DFT results

Si: the Si(001) surface with 1 Al, 2 O and 1 H added, structure 2f836e / PBEsol / ΔE vs. initial structure: -1.19 eV